Calculated properties

formula; space group; functional; result
Ge3Y2; Immm; G0W0 from r²SCAN; "lifetime of electrons at 2 eV by G0W0 10.9 fs; inelastic mean free path of electrons at 2 eV by G0W0 6.1 nm; inelastic mean free path of electrons at 5 eV by G0W0 1.0 nm; lifetime of holes at 2 eV by G0W0 6.8 fs; inelastic mean free path of holes at 2 eV by G0W0 2.8 nm"
GaGePSr2; Cmc2_1; r²SCAN+rVV10; calculated band gap 0.00 eV